Simulation summary

[DFT-HSE06] zirconium carbide (Zr5C4) (No. 166): D(E) averaged from about 0.2 eV below to about 0.2 eV above EF = 0.346 states/eV per atom
[DFT-PBEsol] Ta-W-Cu compound Ta2WCu, (110) surface slab, about 9 Å thick, with Pt for the outermost Cu: D(E) averaged from about 0.2 eV below to about 0.2 eV above EF = 0.788 states/eV per atom
[DFT-HSE06] Ti-Ta-Zn compound Ti2TaZn6 (No. 191), (10-10) slab, 12.6 Å film: D(E) averaged from about 0.2 eV below to about 0.2 eV above EF = 0.559 states/eV per atom
[TM] barium palladium phosphide (BaPdP) (No. 109), (100) slab, 10.9 Å film: D(E) averaged from about 0.2 eV below to about 0.2 eV above EF = 0.677 states/eV per atom
[r2SCAN+D4] CdSb2 (P-3m1): D(E) averaged from about 0.2 eV below to about 0.2 eV above EF = 0.407 states/eV per atom
[PBEsol+SOC] BaNi3 (R-3m): D(E) averaged from about 0.2 eV below to about 0.2 eV above EF = 1.067 states/eV per atom
[r2SCAN+D3(BJ)-ATM] Zr-Cu-Al compound ZrCuAl (No. 189), (10-10) slab, 11.3 Å film: D(E) averaged from about 0.2 eV below to about 0.2 eV above EF = 0.746 states/eV per atom
[DFT-r2SCAN] AuPd2InSn2 (P-3m1): D(E) averaged from about 0.2 eV below to about 0.2 eV above EF = 0.381 states/eV per atom
[DFT-PBEsol] Ti-Al compound TiAl (No. 51), (010) slab, 5.8 Å film: D(E) averaged from about 0.2 eV below to about 0.2 eV above EF = 1.396 states/eV per atom
[DFT-PBEsol] Pd-Ni compound Pd3Ni7 (No. 12), (110) slab, 10.4 Å film: D(E) averaged from about 0.2 eV below to about 0.2 eV above EF = 1.637 states/eV per atom, degree of spin polarisation around EF = -78.64 %, largest single-site spin moment (m_max) = 0.834 Bohr magnetons
[rev-vdW-DF2] Yb-Pd-Zn compound YbPdZn, (001) surface slab, about 8 Å thick, with Ce for the outermost Yb (remark: doubtful): D(E) averaged from about 0.2 eV below to about 0.2 eV above EF = 1.724 states/eV per atom
[DFT-r2SCAN] calcium yttrium sulfide (CaYS2) (No. 194), (11-20) slab, 7.7 Å film: D(E) averaged from about 0.2 eV below to about 0.2 eV above EF = 0.643 states/eV per atom
[vdW-DF3-opt2] VCr, (010) film, about 10 Å thick ({110} on the underlying cubic axes): D(E) averaged from about 0.2 eV below to about 0.2 eV above EF = 0.971 states/eV per atom
[DFT-PBEsol] Sc-Zn-Sn compound ScZnSn (No. 62), (100) slab, 13.3 Å film: D(E) averaged from about 0.2 eV below to about 0.2 eV above EF = 0.586 states/eV per atom
[DFT-PBEsol] lithium indium fluoride (LiInF3), (001) surface slab, about 13 Å thick (on the ordered crystal's own axes), with Tl for the outermost In: D(E) averaged from about 0.2 eV below to about 0.2 eV above EF = 0.226 states/eV per atom
[DFT-r2SCAN] Pt-Ag-Cu-Al compound PtAgCu5Al (No. 160), (11-20) slab, 6.2 Å film (remark: doubtful): D(E) averaged from about 0.2 eV below to about 0.2 eV above EF = 0.342 states/eV per atom
[MS1] ZrPdIn2 (Cmcm): D(E) averaged from about 0.2 eV below to about 0.2 eV above EF = 0.556 states/eV per atom
[DFT-PBEsol] Hf3N2 (R-3c): D(E) averaged from about 0.2 eV below to about 0.2 eV above EF = 0.370 states/eV per atom
[DFT-r2SCAN] zirconium niobium carbide (Zr5NbC6) (No. 12), (010) slab, 4.9 Å film: D(E) averaged from about 0.2 eV below to about 0.2 eV above EF = 0.431 states/eV per atom
[DFT-r2SCAN] Ta-Nb-Mo-Mn compound TaNbMoMn (No. 216): D(E) averaged from about 0.2 eV below to about 0.2 eV above EF = 0.735 states/eV per atom, average Fermi velocity = 4.455 10⁵ m/s
[DFT-r2SCAN] Ca3In3Sn2 (Cmcm), (010) surface, 11.6 Å film: D(E) averaged from about 0.2 eV below to about 0.2 eV above EF = 0.387 states/eV per atom
[DFT-PBEsol] (001)-oriented Ta3GeSi5 surface (No. 5), 6.6 Å film: D(E) averaged from about 0.2 eV below to about 0.2 eV above EF = 0.747 states/eV per atom
[DFT (LDA)] BaYPt2 (P4/mmm): D(E) averaged from about 0.2 eV below to about 0.2 eV above EF = 0.461 states/eV per atom, average Fermi velocity = 5.708 10⁵ m/s
[DFT-PBEsol] rhodium arsenide (RhAs) (No. 62), (100) slab, 8.4 Å film: D(E) averaged from about 0.2 eV below to about 0.2 eV above EF = 0.653 states/eV per atom
[DFT-HSE06] W-Ag compound W5Ag3 (No. 71), (100) slab, 5.0 Å film (remark: doubtful: the cell's symmetry or starting geometry may have kept it from a lower structure): D(E) averaged from about 0.2 eV below to about 0.2 eV above EF = 0.685 states/eV per atom
[HISS] Hf2MoPd (P4/mmm), (110) surface, 9.3 Å film: D(E) averaged from about 0.2 eV below to about 0.2 eV above EF = 0.584 states/eV per atom
[DFT-HSE06] Ca-Zn-Ga-Al compound CaZn2GaAl (No. 44), (100) slab, 12.2 Å film (remark: doubtful): D(E) averaged from about 0.2 eV below to about 0.2 eV above EF = 0.344 states/eV per atom
[DFT-HSE06] Ir-Zn compound IrZn8 (No. 139): D(E) averaged from about 0.2 eV below to about 0.2 eV above EF = 0.238 states/eV per atom
[DFT-HSE06] W-Ag compound W5Ag, (010) surface slab, about 14 Å thick ({100} on the underlying cubic axes), with Ta for the outermost W: D(E) averaged from about 0.2 eV below to about 0.2 eV above EF = 0.762 states/eV per atom
[HISS+SOC] La-Y-Ag-Zn compound LaYAgZn (No. 99), (110) slab, 10.2 Å film: D(E) averaged from about 0.2 eV below to about 0.2 eV above EF = 0.706 states/eV per atom
[r2SCAN+SOC] Ta-Ru compound Ta2Ru (No. 123), (110) slab, 9.0 Å film: D(E) averaged from about 0.2 eV below to about 0.2 eV above EF = 0.859 states/eV per atom
[DFT-PBEsol] Cr-Ru compound CrRu3 (No. 44), (100) slab, 4.0 Å film: D(E) averaged from about 0.2 eV below to about 0.2 eV above EF = 1.442 states/eV per atom